DFT results

1. Cl atom loss from gaseous IrCl3(OH) to form IrCl2(OH): CCSD(T)//ωB97X-D3(BJ) (remark: not checked against measurements; a ground state's spin is unsure) BDE at 0 K 2.28 eV
2. one Mo atom on free-standing pristine monolayer InSe: r²SCAN+rVV10 (remark: not checked against measurements; the top is a crossing of two electronic states; the highest hop lies on one face, not in the crossing; assumes that the spin changes freely) Eb for penetration through the sheet, from the most stable site 1.84 eV
3. Si(100) (2×1) dimer surface, one OH and one H per dimer, OH on the same-side atom of successive dimers, reaction O-H* + GaMe3 → O-GaMe2* + CH4 (first ligand exchange), surface cell area 1.18 nm²: rev-vdW-DF2//r²SCAN+rVV10 (remark: r2SCAN+rVV10 missed its lab check on barriers; includes a rearrangement after desorption) Ea,overall incl. desorption (largest energy increase from any state to a later one) 0.79 eV
4. polar orthorhombic (Pca21) Hf0.25Zr0.75O2, stress-free, one quasi-random Zr24Hf8O64 cell: DFT-LDA (remark: not checked against measurements) bulk modulus (Voigt–Reuss–Hill average) 229 GPa, arithmetic mean of the Voigt and Reuss shear moduli 113 GPa
5. sapphire (aluminum oxide), C_Al-N_O pair, defect charge 0, C1 point symmetry: r2SCAN meta-GGA carbon–nitrogen bond distance in the defect center 1.291 Å, total magnetic moment (spin contribution) 0 Bohr magnetons
6. thermal ALD of Al3Sc on Al/Sc-terminated Al3Sc(111) from Sc(MeCp)3, then Al(CH3)2Cl, then H2, doses: 10 Pa for 2 s then 100 Pa for 10 s then 100 Pa for 10 s, with 5 s purges: a mean-field microkinetic model on r²SCAN+rVV10//rev-vdW-DF2 (worse than guessing on published processes) (remark: this model missed its lab check; growth from the precursor alone may be false; the precursor already loosens a ligand as it lands; the model has no sink for the precursor's carbon, so any that stays limits growth; no growth of Al3Sc, with solid C favoured; that may be false, as this functional puts deposition too far uphill; not yet steady) net Al deposition per ALD cycle at 200 °C 0.31 atoms/nm², net Sc deposition per ALD cycle at 200 °C 0.00 atoms/nm²
7. gas-phase reaction CdCl → Cd + Cl: a collision-limit estimate on ωB97M-V//PBE0-D3(BJ) (remark: not checked against measurements; unsure, as CCSD(T) disagrees) log10 k∞ (s⁻¹), upper bound, 200 °C -7.9, log10 k∞ (s⁻¹), upper bound, 300 °C -4.1, log10 k∞ (s⁻¹), upper bound, 400 °C -1.4
8. Cu(111) (clean surface), Cl atom (in Cl2OP; bonded to P, and to Cu of the surface) of reacted POCl3 (split into Cl2OP (on Cu) and Cl (on Cu)), at a coverage of 1.14/nm²: r²SCAN on r²SCAN+rVV10 geometries (remark: other products may be lower) Bader charge on Cl in the ground state -0.51 e, net Bader charge of the core-ionized chlorine atom, core-hole charge included 0.02 e, adsorbate's uptake of Bader electrons in response to core ionisation (overstates the charge transfer) 0.60
9. zinc-blende gallium arsenide in F-43m, Ru_i defect, lowest formation energy configuration for each q: r2SCAN meta-GGA P_min (q = +1, EF at VBM), lowest principal value of the elastic dipole tensor Pij (P > 0 for expansion) 1.6 eV, P2 (principal elastic dipole components ordered P1 ≤ P2 ≤ P3, positive = expansive), q = +1, EF = E_VBM 1.6 eV, largest eigenvalue of the defect force-dipole tensor at charge +1, with the Fermi level at the valence band edge (positive when the defect expands the lattice) 7.3 eV
10. reaction NiCp2* → Ni(cyclo[CCHCHCHCH])(Cp)* + H* on Ni/Si-terminated NiSi(111) precovered with 1.3 (Cp) per nm², 1.54 nm² surface supercell: harmonic transition-state theory on optB88-vdW//rev-vdW-DF2 (remark: the same calculation in rev-vdW-DF2 missed its lab check on clean surfaces' barriers; any barrier to entering the layer is left out; may be too fast, as any rise to the separated fragments isn't counted) log10 of the reactive sticking probability at 300 °C, assuming no blocking by the layer 0.0
11. interstitial C at the coincidence interface of C54 TiSi2(001) with Ru(0001), 1 solute atom per 0.79 nm², 1:3 surface cell match, 29.9° rotation, Ru strained by 2% and 1.4%, a < b < c setting: RPBE (remark: the same calculation in r2SCAN missed its lab check; an idealized interface, with no sites tried inside the Ru; the conductor would break within itself first) Rice-Wang embrittlement energy per solute atom, signed negative for embrittlers and positive for cohesion enhancers, solute ending up on the Ru fracture surface -1.44 eV
12. Ru(EtCp)(DMPD)–purge–O3–purge sequence for thermal ALD of Ru on a Ru(0001) substrate, doses: 10 Pa for 2 s then 100 Pa for 10 s, with 5 s purges, dmpd: 2,4-dimethylpentadienyl: a mean-field microkinetic model on rev-vdW-DF2 (worse than guessing on published processes) (remark: this model missed its lab check; the model has no sink for the precursor's carbon, so any that stays limits growth; no sign that the precursor is stable; rests on which adsorbates are assumed to crowd each other; the precursor may go on decomposing, so the real window may end far lower; the film may be impure) ALD window upper limit (scan range 50–400 °C) 400 °C
13. gaseous SiF3(SMe), name: trifluoro(methanethiolato)silane: ωB97X-D3(BJ) energy of zero-point vibrations 1.349 eV
14. methyl-terminated amorphous SiO2 with residual OH (2.8 Si-CH3 and 1.4 OH per nm²), a model of SiOCH, reaction O-H* + MoO2Cl2 → O-MoO2Cl* + HCl at a full inhibitor layer of (dimethylamino)trimethylsilane (bound by SiMe3(NMe2) + H* → SiC3H9* + C2H7N; 0.7 per nm²), A = 1.45 nm², P = 10 Pa: transition-state theory on HSE06-D3(BJ)//r²SCAN+rVV10 (remark: not checked against measurements; one patch of a glass that a learned potential made; the slab may have a lower form; with estimated vibrations) log10 of the net turnover frequency in s⁻¹ at 250 °C, neglecting competing reactions -4.9, log10 of the net turnover frequency in s⁻¹ at 400 °C, neglecting competing reactions -3.9, log10 of the net turnover frequency in s⁻¹ at 550 °C, neglecting competing reactions -3.1
15. fluorinated anatase TiO2(101), with 10.3 F per nm², reaction Ti* + 4 F* + CH4(g) → Ti vacancy + TiF3(CH3)(g) + HF(g) at a top Ti atom (originally bonded to 4 O and 2 F), 1.16 nm² cell: rev-vdW-DF2//r²SCAN+rVV10 (remark: r2SCAN+rVV10 missed its lab check on which materials etch) overall reaction energy, normalized per atom removed 4.92 eV
16. bare W(110) slab, reaction HfCp(NMe2)3 → C11H22HfN3* + H* (by C-H scission; HfCp(NMe2)3 = (cyclopentadienyl)tris(dimethylamido)hafnium) at a full inhibitor layer of ethanol (bound by EtOH → C2H5O* + ½ H2; 6.7 per nm²), less one molecule per cell,, 1.48 nm² surface unit cell: r²SCAN+rVV10 (remark: the inhibitors move aside, over an unknown barrier; the reference layer relaxed to a lower form) qB(reacting W, TS) from Bader charge analysis 0.17 e, qB(reacting C, TS) from Bader charge analysis 0.26 e, qB(reacting H, TS) from Bader charge analysis -0.28 e
17. transition state of the gas-phase abstraction Mo((CH3)3CN)2(N(CH3)2)2 + H → Mo(CH3C(CH2)(CH3)N)((CH3)3CN)(N(CH3)2)2 + H2, via the spin-doublet route: ωB97X-D3(BJ) imag. freq. (abs. value) 1355 cm-1, Hirshfeld charge of the first reactant fragment 0.04 e, sum of atomic spin populations over the first reactant 0.62
18. gas-phase dissociation Ni(NMe2) → Ni + NMe2: r²SCAN-D4//ωB97X-D3(BJ) (remark: not checked against measurements; the double hybrid and the other functionals disagree; an electronic state is unsure) BDE at 0 K 2.35 eV
19. step MoBr4* + Si* → MoBr3* + SiBr* on Mo3Si(110) with Si termination: harmonic transition-state theory on r²SCAN+rVV10//rev-vdW-DF2 (remark: the same calculation in rev-vdW-DF2 missed its lab check on barriers; the saddle has no imaginary mode on a rigid slab; the barrier may be too low, as DFT didn't follow the whole path) log10 of the forward rate constant in s⁻¹ at 200 °C, per site at unit coverages 7.1, log10 of the forward rate constant in s⁻¹ at 300 °C, per site at unit coverages 8.1, log10 of the forward rate constant in s⁻¹ at 400 °C, per site at unit coverages 8.8, 300 °C reverse rate constant per site at unit coverages, log10(k/s⁻¹) 4.4
20. single cesium atom on free-standing graphene with a divacancy whose 4 rim carbons each carry one H, at its final position after adsorption: r²SCAN+rVV10 (remark: this method missed its lab check) distance of the atom from the monolayer mid-plane 2.86 Å
21. intermediate in the aqueous oxidation of the Ge-Si bond of Ge(SiH3)2F-SiH3 (a cluster model of SiGe) by H2O2, 3 further explicit waters, etchant at 1 mol/L, multistep oxidation; at this point: with the bond whole: B3LYP-D4/C-PCM Ge–Si_LG distance (LG: leaving group) 2.418 Å
22. amorphous InGaZnO4, In atom (bonded to 5 O; to 4 O without the defect; 3.68 Å from the defect) at interstitial H (charge -1; as H on metal; nearest metals Ga at 1.8 Å, In at 1.9 Å, Ga at 2.7 Å, Zn at 3.0 Å and In at 3.1 Å): r2SCAN meta-GGA (remark: not checked against measurements; a learned potential made the glass; usually not the lowest form at this charge; without the cell's charged background, about 0.2 eV higher per unit of positive charge; with the core hole its sign may differ) initial-state chemical shift of the In 1s binding energy from its mean in the defect-free film -0.24 eV, In 1s BE shift (initial state only, same atom, defective minus pristine) -0.10 eV
23. diamond-cubic germanium in Fd-3m, V_Ge-O_i pair, at the measured lattice, charge -1, spin 1/2, about Cs symmetry, nucleus: Ge with 4 Ge at 2.47 to 2.55 Å, 2.55 Å from the atom with the most spin: r²SCAN on HSE06 geometries (remark: probably depends on the cell's size; sensitive to the k-mesh) spin density integrated over the atom's Voronoi cell 0.048 electrons
24. Li and Ta co-doped wurtzite AlN (12.5% and 12.5% of cation sites, respectively), fully relaxed Al36Li6Ta6N48 supercell, one special quasi-random structure: r²SCAN+rVV10 (remark: the gap is narrow, which makes responses unsure) mean BEC of N perpendicular to c -2.60 e, mean transverse (Born) effective charge Z*T of N for displacement and polarization along c -2.89 e
25. amorphous InZnO_x (In/Zn = 1/3), metal with a share of the trapped electrons at an O vacancy (charge 0): r2SCAN meta-GGA (remark: such values missed their lab check; a learned potential made the glass; some sites may ionize in a larger cell; some sites aren't minima in HSE06; some sites include a lasting rearrangement of the glass) site-averaged magnitude of the ⁶⁷Zn NMR quadrupolar coupling C_Q (8 such Zn sites) 17.7 MHz, min abs(C_Q) of ⁶⁷Zn over 8 sites where the atom is Zn 10.6 MHz, ⁶⁷Zn C_Q magnitude (max of 8 Zn sites) 38.4 MHz, 1σ dispersion in the magnitude of C_Q (e²qQ/h) for ⁶⁷Zn over 8 zinc sites 9.0 MHz
26. first transition state in the aqueous cleavage of the Si-N bond of Si(NHSiH3)2F-NHSiH3 (a cluster model of silicon nitride) by HF with H3PO4, 3 further explicit waters, etchant at 1 mol/L, its parts already together, associative path; at this point: Si-F forms and H transfer: B3LYP-D4/C-PCM Si–N_LG distance (LG: leaving group) 1.817 Å, unsigned wavenumber of the imaginary mode 75 cm-1, r(Si–F, forming) 2.688 Å, angle θ between the incipient bond and the bond to the leaving group (LG) 78 deg
27. transition state of the gas-phase reaction Mo(MeCp)(CO)(NO) + SiH3OH → MoH(OSiH3)(MeCp)(CO)(NO), singlet path; second reactant: a molecular model of a lone silanol, in its smallest model; surface modeled: silica: ωB97X-D3(BJ) imag. freq. (abs. value) 1342 cm-1, r(C–H) for the extra bond linking the two reactants 1.72 Å, order of the additional carbon-hydrogen bond between the two reacting species from Mayer analysis 0.22, Hirshfeld charge of the first reactant fragment 0.19 e
28. C DB with three Si nearest neighbours near the interface of SiO2/4H-SiC, polar faces, 0.8 Å into the 4H-SiC from interface 2, the C face, (000-1), of 4H-SiC against SiO2, total charge 0, reaction: C-H + H′2 → C-H′ + HH′: r²SCAN+rVV10 (remark: one path at one site in one model; the same calculation in HSE06 missed its lab check) IS energy vs. isolated neutral passivated site + H2(g) -0.05 eV, energy of the transition state with respect to a lone neutral passivated site and a free H2 molecule 3.51 eV, energy of the reaction end point, taking the isolated charge-neutral passivated site plus H2(g) as zero -0.05 eV
29. amorphous phase of In-Ga-Zn-O with 3:1:2 cation stoichiometry, O atom (neighbours Zn at 2.04 Å (which has 5 O), Zn at 2.08 Å (5 O), In at 2.13 Å (4 O), In at 2.18 Å (6 O); 2.88 Å from the defect) at an O vacancy (charge +1; the missing O was bonded to 3 In; nearest metals In at 2.1 Å, In at 2.3 Å, In at 3.0 Å, Zn at 3.4 Å and Zn at 3.4 Å): HSE06 on r²SCAN geometries (remark: not checked against measurements; a learned potential made the glass; it may ionize in a larger cell; this form is never the stable one in HSE06) Fermi contact coupling A_iso of ¹⁷O -47.5 MHz, smallest-magnitude principal value of the ¹⁷O hyperfine tensor -39.0 MHz, principal ¹⁷O hyperfine coupling constant of intermediate magnitude -39.3 MHz, ¹⁷O HFC tensor principal value of greatest magnitude -64.3 MHz
30. amorphous phase of In-Ga-Zn-O with 5:1:6 cation stoichiometry, In atom (bonded to 6 O; to 5 O without the defect; 2.59 Å from the defect) at an O vacancy (charge +2; the missing O was bonded to 2 In and 2 Zn; nearest metals Zn at 2.3 Å, In at 2.4 Å, Zn at 2.5 Å, In at 2.6 Å and Zn at 3.0 Å): LAK on r²SCAN geometries (remark: such values missed their lab check, which had only other elements; a learned potential made the glass; the sign means little, as η is near 1) ¹¹⁵In NMR quadrupolar coupling parameter C_Q 247 MHz
31. Ga-substituted wurtzite Al0.67Sc0.33N (8.33% cation-site substitution), (0001) film, +1% biaxial strain, one Al28Sc16Ga4N48 SQS, single-domain: r2SCAN meta-GGA (remark: not checked against measurements) piezoelectric tensor element e33 2.72 C m⁻², piezoelectric tensor element e31 -0.67 C m⁻², piezoelectric tensor element e15 -0.17 C m⁻², e31,f -2.50 C m⁻²
32. reaction Co(Me-amd)* → Co(CH3NC(CH3)NCH2)* + H* on Al/Co-terminated CoAl(110), Me-amd: N,N'-dimethylacetamidinate: harmonic transition-state theory on optB88-vdW//rev-vdW-DF2 (remark: the same calculation in rev-vdW-DF2 missed its lab check on barriers) lg(k_fwd/s⁻¹) at 200 °C 9.9, lg(k_fwd/s⁻¹) at 300 °C 10.5, lg(k_fwd/s⁻¹) at 400 °C 10.9